Crystal & Symmetry & System & Functional & Remark & Result \\
\hline
wurtzite AlN & P6$_{3}$mc, No. 186 & Li–S defect pair (LiAl–SN), charge 0, spin 1/2, about Cs symmetry, nucleus: Al with 4 N at 1.87 to 1.90 Å, 1.9 Å from the atom with the most spin, mean of 2 alike & DD-PBE0 on HSE06 geometries & the isotropic part lacks core polarization & ²⁷Al Fermi contact coupling A$_{iso}$ -27.0 MHz; ²⁷Al anisotropic hyperfine constant b (A∥ = a + 2b) 1.20 MHz \\
SiO$_{2}$(101) (α-cristobalite, 4.9 single silanols/nm²) & - & band of the Si-O stretch of OH bonded to Si (mixed with the motion of the slab's own bonds; bend of OH bonded to Si; the lower in wavenumber of 2 such; one mode per cell) at the reacting site before the step Zn-O-H* + Hf(NMe2)4 → Zn-O-Hf(NMe2)3* + HNMe2 (earlier: ZnMe2 binds at O-H and loses Me as CH4, then H2O replaces the grafted group's Me with OH, releasing CH4), 1.6 nm² surface cell & PBEsol & such values missed their lab check in r2SCAN+rVV10 & harmonic vibrational frequency 894 cm-1 \\
complex of chlorine with a Ge dangling bond (back-bonded to 2 Ge + 1 O) in the near-interface region of GeO$_{2}$ on Ge(001) & - & at a depth of 0.8 Å in the Ge from interface 1 & r2SCAN & one site in one model; shallow levels aren't counted; a lower structure may be missing & defect charge stable across the Ge bandgap 0.00 e \\
HfSiO4 & I41/amd & Zn on Hf's site, net spin 0 μB at charge 0 and 1 μB at charge -1, in a metastable form at charge -1 & r2SCAN & the spin is unsure; one charge is never the lowest (negative U); less sure for a partly filled level; one vibration describes it poorly; from an extrapolated curve; such values missed their lab check & Huang-Rhys parameter for charge state 0, from the relaxed geometry of charge state -1 5.5 \\
substitutional N at the Si site near the interface between SiO$_{2}$ and the polar faces of 4H-SiC & - & 0.6 Å from the SiO$_{2}$/4H-SiC(000-1) interface (C face, interface 2), on the SiC side, site bonded to 4 C & HSE06 & one site in one model; this method missed its lab check & isotropic C-13 hyperfine coupling of the atom with the largest spin density, charge state 0 116.9 MHz \\
protolysis reaction MoI$_{4}$(g) + (CH$_{3}$)$_{3}$CNH$_{2}$(g) → Mo((CH$_{3}$)$_{3}$CNH)I3(g) + HI(g) & - & - & PBE0-D3(BJ)//ωB97X-D3(BJ) & the same calculation in ωB97M-V missed its lab check on transition metals' reaction enthalpies & 298 K reaction enthalpy 22.1 kJ mol⁻¹ \\
Ru(0001)-(2×2)-O (hcp hollow, 1/4 ML) & - & band of the bend of CH bonded to two C and Pt (mixed with the C-C stretch of CH bonded to two C and Pt; the 3rd highest in wavenumber of 5 such; 3 modes per cell) at the reacting site after the step Pt(MeCp)Me3 → C9H15Pt* + H* (Pt(MeCp)Me3 dissociates at a C-H bond of the ring's methyl), 1.0 nm² surface cell & r²SCAN+rVV10 & not checked against measurements; the product may have lower forms & per-cell infrared absorption intensity for light polarized normal to the surface 14 km/mol \\
t-phase HfO$_{2}$ (P42/nmc) with 6.25% Gd (cation-site basis) and 1.56% compensating O vacancies (O-site basis) & - & in-plane cell vectors of the polar phase's (111) plane scaled by -2% biaxial strain, own orientation of lowest energy, one special quasi-random Hf$_{30}$Gd$_{2}$O$_{63}$ cell & HSE06 on r²SCAN+rVV10 geometries & not checked against measurements; the tetragonal cell is distorted, and is tetragonal only on average; 4f levels left out & HOMO energy relative to the polar Pca2_1 film, anion-aligned -0.07 eV; ΔE$_{CBM}$ vs polar Pca21 film (anion alignment) 1.04 eV \\
the aqueous cleavage of the Si-N bond of SiF3-NHSi(CH3)3 (a cluster model of SiCN) by acid hydrolysis with H3O⁺ & - & 3 further explicit waters, etchant at 1 mol/L, associative path & ωB97M-V/SMD//B3LYP-D4 & this method missed its lab check; probably too high, as the hydronium must stay beside the bond; ωB97M-V's Si-N barriers are far below those from measured etch rates & ΔG‡ component at 25 °C from the electronic energy in vacuum 56.4 kJ mol⁻¹; ΔΔG‡_solv (continuum model, 25 °C) 16.4 kJ mol⁻¹; ΔZPE term of the free-energy barrier ΔG‡ at 25 °C -11.0 kJ mol⁻¹; thermal correction to ΔH‡ at 25 °C (ZPE not included) 3.8 kJ mol⁻¹; entropic barrier −TΔS‡ at 25 °C -10.8 kJ mol⁻¹ \\
GaN(10-10) slab, initially bare, with H surface coverage of 6.1 atoms per square nanometre & - & 0.99 nm² supercell & r²SCAN+rVV10 & from a provisional projection & mean ICOHP per H–N bond, added H with 1 N neighbours -8.71 eV; mean ICOBI per H–N bond, added H with 1 N neighbours 0.87 \\
TiSi$_{2}$ & Cmcm, No. 63 & In diffusion by exchange with a vacancy, replacing silicon, paired with a silicon vacancy, axes a < c < b, rich limits from the pure elements or spontaneous vacancy formation, competing compounds not considered & r2SCAN & this method missed its lab check; diffusion in real samples may be far faster & Q with thermal equilibrium vacancies (Ti-rich limit) 0.72 eV; Q with thermal equilibrium vacancies (Si-rich limit) 1.43 eV \\
amorphous indium-gallium oxide (1:2 In:Ga) & - & In atom (neighbours O at 2.07, 2.08, 2.11, 2.12 and 2.26 Å; nearest metal Ga at 3.02 Å; 2.19 Å from the defect) at an O vacancy (charge +2; the missing O was bonded to 2 In and 1 Ga; nearest metals Ga at 2.1 Å, In at 2.2 Å, In at 2.4 Å, Ga at 2.9 Å and Ga at 3.4 Å) & HSE06 on r²SCAN geometries & such values missed their lab check, which had only other elements; a learned potential made the glass & ¹¹⁵In NQCC (C_Q) -237 MHz; asymmetry parameter of the nuclear quadrupole interaction 0.48 \\
an extra Cl atom in amorphous Ru37Ta37N26 & - & mean over cells, no tunneling & r²SCAN + harmonic transition-state theory & not checked against measurements; a most stable site has a host atom moved to another place, and a lower one may have been missed; an unconverged hop may be higher; a site's energy may be too low, if the glass itself settled; leaves out a cell with no converged saddle; for H in metallic glasses such barriers are mostly above the measured ones; a learned potential made the glass; may be off by several orders of magnitude & log10 of the diffusion coefficient in m²/s at 25 °C -64.9; log10 of the diffusion coefficient in m²/s at 100 °C -53.3; log10 of the diffusion coefficient in m²/s at 400 °C -32.7 \\
2L AlTe with GaSe-type layers in antiparallel orientation and AbbA BaaB registry & - & stacking notation starts at the bottom, capitals mark anions & optB86b-vdW & not checked against measurements & E$_{v}$ vs. top-surface vacuum level -5.204 eV; conduction band edge with respect to the vacuum level above the slab -3.787 eV \\
the reaction Si(CH3)(CHCH2)* → SiCHCH2* + CH3* on Al/Cu-terminated θ-CuAl2(101) & - & - & harmonic transition-state theory on RPBE//rev-vdW-DF2 & the surface itself rearranges & log10 of the forward rate coefficient in s⁻¹ at 200 °C 0.3; log10 of the forward rate coefficient in s⁻¹ at 300 °C 2.5; log10 of the forward rate coefficient in s⁻¹ at 400 °C 4.1 \\
cubic Y2O3 & Ia-3 & Al on Y's site next to Si on Y's site, charge +1, C1 symmetry, local vibrational mode: the 3rd highest of 5, mainly a stretch of O-Si & RPBE at r²SCAN's lattice & its lab check passed, but had no case like this & harmonic frequency 746 cm-1 \\
amorphous Ga2O3 & - & Ga atom (bonded to 5 O; 2.90 Å from the defect) at interstitial H (charge -1; as a hydroxyl; nearest metals Ga at 2.4 Å, Ga at 2.5 Å, Ga at 2.7 Å, Ga at 2.9 Å and Ga at 3.2 Å) & r2SCAN & such values missed their lab check; a learned potential made the glass; metals trap two of the electrons; includes a lasting rearrangement of the glass & ⁷¹Ga NMR quadrupolar coupling parameter C_Q -15.4 MHz; asymmetry parameter of the nuclear quadrupole interaction 0.47 \\
unpassivated germanium (100) in the p(2×2) tilted-dimer structure & - & O atom (bonded to C, and to Ge of the surface) of intact adsorbed CF3COOH, adsorbed at a surface density of 0.78 × 10¹⁴ per cm² & r²SCAN+rVV10 & - & bond length d(O-C) 1.38 angstrom; adsorbate–substrate bond distance d(O–Ge) 1.89 angstrom; vertical distance above the highest heavy atom of the adsorbate-free surface 1.2 angstrom \\
barium and molybdenum co-doped HfO$_{2}$, monoclinic P21/c polymorph, 3.12% and 3.12% of cation sites respectively & - & zero stress, one Hf$_{30}$BaMoO$_{64}$ special quasirandom structure (SQS) & r²SCAN+rVV10 & - & mean static k value at fixed strain 18.9; smallest principal static relative permittivity, strain-clamped 15.4; intermediate principal clamped static permittivity ε^S 19.9; largest eigenvalue of the static dielectric tensor at fixed strain 21.5 \\
(-111) face of monoclinic-phase HfO$_{2}$ hydroxylated to 2.3 terminal and 2.3 bridging OH nm⁻² with 2.3 coadsorbed H$_{2}$O nm⁻² & - & Zn atom (in C2H5Zn; bonded to C, and to 3 O of the surface) of the adsorbed product of the step O-H* + ZnEt2 → O-ZnEt* + C2H6, adsorbed at a surface density of 0.76 × 10¹⁴ per cm² & PBEsol ΔSCF on r²SCAN+rVV10 geometries & its lab check passed, but had no case like this; its calibration, in a metal, may not carry over; the product may have lower forms & BE(Zn 2p3/2) relative to E$_{vac}$ of the surface prior to adsorption (single-line experimental calibration) 1026.13 eV \\
interstitial hydrogen near the Al$_{2}$O$_{3}$/Si(001) heterointerface & - & 0.0 Å into the amorphous Al2O3 from interface 2, the lower (001) face of Si against Al2O3, bonded to 1 Si at charge +1, bonded to 1 Si at charge -1, Fermi level at the VBM of Si, against H2 molecules & HSE06 & one site in one model; its rebonding leaves an atom further out short of a bond; not checked against measurements & formation energy, charge state 0 1.32 eV \\
gaseous B(OH2) & - & name: aquaboron & CCSD(T)//ωB97X-D3(BJ) & not checked against measurements; the neutral has a lower form; this method's vertical and adiabatic electronic energies are in an impossible order, so at least one is poor & adiabatic EA (anion relaxes to weakly associated fragments) 5.70 eV \\
diffusion of B toward the bulk at the Al/Co-terminated CoAl(110) surface & - & from the most stable adsorbed state of B to its most stable absorbed state at depth ≤ 2.15 Å, at 1.5 atoms/nm² & RPBE on rescaled rev-vdW-DF2 geometries & not checked against measurements & overall activation energy (no ZPE) 1.49 eV \\
amorphous oxide with a metal composition of In:Ga:Zn = 4:2:3 & - & Ga atom (with a share of the trapped electrons; neighbours O at 1.89, 1.93 and 1.94 Å; nearest metal Zn at 2.68 Å; 1.66 Å from the defect) at an O vacancy holding one H (charge -1; as H on metal; the missing O was bonded to 1 In, 1 Ga and 2 Zn; nearest metals Ga at 1.7 Å, Zn at 1.9 Å, Zn at 1.9 Å, In at 2.6 Å and Ga at 3.2 Å) & HSE06 ΔSCF on r²SCAN geometries & not checked against measurements; a learned potential made the glass; metals trap two of the electrons, and in HSE06 such forms are almost never as stable as charge +1; without the cell's charged background, about 0.2 eV higher per unit of positive charge & gallium 2p core-level binding energy minus its mean value in the film without defects -0.24 eV \\